{"compound": "trigonal ordered Cd0.5Hg0.5S (11-20) surface", "space_group": "P3m1, No. 156", "system": "4.2-Å-thick slab", "method": "PW91", "ionization potential (IP) [eV]": 5.89}
{"compound": "trigonal ordered Sc0.5In0.5N (11-20) surface", "space_group": "P3m1, No. 156", "system": "3.5-Å-thick slab", "method": "DFT-PBE", "ionization potential (IP) [eV]": 4.49}
{"compound": "tetragonal platinum monosulfide (PtS)", "space_group": "P42/mmc, No. 131", "system": "(101) surface plane, 9.2-Å-thick slab", "method": "PBE0@PBE", "ionization potential (IP) [eV]": 6.76}
{"compound": "zinc-blende Si0.5Ge0.5 (110) surface", "system": "15.9 Å film with H-terminated surfaces", "method": "DFT-PBE", "ionization potential (IP) [eV]": 4.47}
{"compound": "rhombohedral bismuth(III) selenide", "space_group": "R-3m, No. 166", "system": "ultrathin sheet, 2 layers thick", "method": "PBE+D3(BJ)", "ionization potential (IP) [eV]": 5.58}
{"compound": "calcium chloride (CaCl2)", "system": "film, in (111) orientation,, thickness ≈ 8 Å", "method": "HSE06@PBE", "ionization potential (IP) [eV]": 8.31}
{"compound": "orthorhombic Ga2Al2PN3 (110) surface", "space_group": "Fmm2, No. 42", "system": "4.8-Å-thick slab", "method": "DFT-PBE", "ionization potential (IP) [eV]": 4.67}
{"compound": "SnPb2SeTe2", "space_group": "P-3m1", "system": "(10-10) surface, 15.4 Å film", "method": "DFT (LDA)", "ionization potential (IP) [eV]": 4.61}
{"compound": "orthorhombic HfNF (100) surface", "space_group": "Pmn21, No. 31", "system": "6.6-Å-thick slab", "method": "optB88-vdW", "ionization potential (IP) [eV]": 5.11}
{"compound": "YLuCl6", "space_group": "C2", "system": "sheet, 4 layers", "method": "r2SCAN+D3(BJ)-ATM", "ionization potential (IP) [eV]": 8.50}
{"compound": "RbGaF4", "system": "(100) film, about 7 Å thick (on the ordered crystal's own axes), with Br for the outermost F", "method": "DFT (LDA)", "ionization potential (IP) [eV]": 7.21}
{"compound": "trigonal AlB2P2Sb (11-20) surface", "space_group": "P3m1, No. 156", "system": "7.2-Å-thick slab", "method": "HSE06@PBE", "ionization potential (IP) [eV]": 5.20}